{"formula": "Ti-substituted Σ5 (210)[001] STGB (Ru site) of CsCl-type RuAl", "case": "2.51 solute atoms per nm²", "xc": "LAK + Landauer transport", "remark": "the same calculation in r2SCAN missed its lab check on pure metals' clean boundaries; the solute changed the boundary's structure; may not be converged", "solute-induced increase in specific grain boundary resistance [fΩ m²]": 0.97, "areal resistance [fΩ m²]": 2.92, "average reflection probability R [%]": 79.5, "Landauer conductance per unit area [×10¹⁵ S/m²]": 0.2724}
{"formula": "P substituting for Al at the Σ5 (310)[001] symmetric tilt grain boundary in θ-CuAl2", "case": "2.2 solute atoms per nm²", "xc": "r2SCAN + Landauer transport", "remark": "this method missed its lab check on pure metals' clean boundaries; may include another fault beside the boundary; may not be converged", "solute-induced increase in specific grain boundary resistance [fΩ m²]": 0.218, "areal resistance [fΩ m²]": 0.720, "average reflection probability R [%]": 40.0, "Landauer conductance per unit area [×10¹⁵ S/m²]": 0.5551}
{"formula": "Ni at the coherent twin boundary of a Σ3 (111)[1-10] symmetric tilt bicrystal of fcc Rh", "case": "substituting for Rh, 5.33 solute atoms per nm²", "xc": "PBEsol + Landauer transport", "remark": "the same calculation in r2SCAN missed its lab check on pure metals' clean boundaries; what a magnetic solute adds depends strongly on the functional; the functionals differ on the solute's moment; may not be converged; its magnetic state is unsure", "solute-induced increase in specific grain boundary resistance [fΩ m²]": 0.109, "areal resistance [fΩ m²]": 0.187, "average reflection probability R [%]": 29.2, "Landauer conductance per unit area [×10¹⁵ S/m²]": 1.560}
{"formula": "interstitial F at the (111) twin boundary in MnP-type NiSi", "case": "0.88 solute atoms per nm²", "xc": "r2SCAN + Landauer transport", "remark": "this method missed its lab check on pure metals' clean boundaries; may not be converged", "solute-induced increase in specific grain boundary resistance [fΩ m²]": 0.12, "areal resistance [fΩ m²]": 1.68, "average reflection probability R [%]": 50.7, "Landauer conductance per unit area [×10¹⁵ S/m²]": 0.3019}
{"formula": "Sc at the Σ5 (310)[001] symmetric tilt boundary in body-centred cubic Mo", "case": "substituting for Mo, 1.27 solute atoms per nm²", "xc": "r2SCAN + Landauer transport", "remark": "this method missed its lab check on pure metals' clean boundaries; may not be converged", "solute-induced increase in specific grain boundary resistance [fΩ m²]": 0.135, "areal resistance [fΩ m²]": 0.803, "average reflection probability R [%]": 49.6, "Landauer conductance per unit area [×10¹⁵ S/m²]": 0.6181}
{"formula": "Cl solute at the (11-24)[1-100] STGB in hcp Ru", "case": "substituting for Ru, 3.1 solute atoms per nm²", "xc": "PBEsol + Landauer transport", "remark": "the same calculation in r2SCAN missed its lab check on pure metals' clean boundaries; may not be converged", "solute-induced increase in specific grain boundary resistance [fΩ m²]": 0.136, "areal resistance [fΩ m²]": 0.878, "average reflection probability R [%]": 60.6, "Landauer conductance per unit area [×10¹⁵ S/m²]": 0.6903}
{"formula": "Mg solutes at the coherent Σ3 (112) twin, tilt axis [1-10], in bcc W", "case": "substituting for W, 8.13 solute atoms per nm²", "xc": "PBEsol + Landauer transport", "remark": "the same calculation in r2SCAN missed its lab check on pure metals' clean boundaries; the functionals differ widely on the added resistance; may not be converged", "solute-induced increase in specific grain boundary resistance [fΩ m²]": 0.533, "areal resistance [fΩ m²]": 1.50, "average reflection probability R [%]": 58.0, "Landauer conductance per unit area [×10¹⁵ S/m²]": 0.3872}
{"formula": "Ta substituting for Si at the Σ5 (310)[001] symmetric tilt grain boundary in fluorite CoSi2", "case": "1.12 solute atoms per nm²", "xc": "PBEsol + Landauer transport", "remark": "the same calculation in r2SCAN missed its lab check on pure metals' clean boundaries; a lower structure may exist; may not be converged", "solute-induced increase in specific grain boundary resistance [fΩ m²]": 0.12, "areal resistance [fΩ m²]": 2.35, "average reflection probability R [%]": 65.5, "Landauer conductance per unit area [×10¹⁵ S/m²]": 0.2791}
{"formula": "Sn in place of Ti at the (113) twin boundary in C54-phase TiSi2", "case": "2.79 solute atoms per nm², with a the shortest axis and c the longest", "xc": "r2SCAN + Landauer transport", "remark": "this method missed its lab check on pure metals' clean boundaries; may not be converged", "solute-induced increase in specific grain boundary resistance [fΩ m²]": 0.87, "areal resistance [fΩ m²]": 2.54, "average reflection probability R [%]": 60.4, "Landauer conductance per unit area [×10¹⁵ S/m²]": 0.2377}
{"formula": "Co at the Σ19 (331)[1-10] symmetric tilt grain boundary in fcc Cu", "case": "substituting for Cu, 3.59 solute atoms per nm²", "xc": "PBEsol + Landauer transport", "remark": "the same calculation in r2SCAN missed its lab check on pure metals' clean boundaries; the solute hardly binds there; the solute's site lies off the boundary plane; what a magnetic solute adds depends strongly on the functional; may not be converged", "solute-induced increase in specific grain boundary resistance [fΩ m²]": 0.161, "areal resistance [fΩ m²]": 0.413, "average reflection probability R [%]": 32.3, "Landauer conductance per unit area [×10¹⁵ S/m²]": 0.7829}
{"formula": "O at the Σ = 9 (221)[1-10] symmetric tilt grain boundary in fcc Ir", "case": "substituting for Ir, 2.25 solute atoms per nm²", "xc": "PBEsol with spin–orbit coupling + Landauer transport", "remark": "the same calculation in r2SCAN missed its lab check on pure metals' clean boundaries; may not be converged", "solute-induced increase in specific grain boundary resistance [fΩ m²]": 0.063, "areal resistance [fΩ m²]": 0.735, "average reflection probability R [%]": 57.9, "Landauer conductance per unit area [×10¹⁵ S/m²]": 0.7879}
{"formula": "Ti_Ni substitution at the Σ3 (111)[1-10] STGB in CsCl-type NiAl", "case": "1.76 solute atoms per nm²", "xc": "PBEsol + Landauer transport", "remark": "the same calculation in r2SCAN missed its lab check on pure metals' clean boundaries; may not be converged", "solute-induced increase in specific grain boundary resistance [fΩ m²]": 0.611, "areal resistance [fΩ m²]": 1.29, "average reflection probability R [%]": 58.3, "Landauer conductance per unit area [×10¹⁵ S/m²]": 0.4520}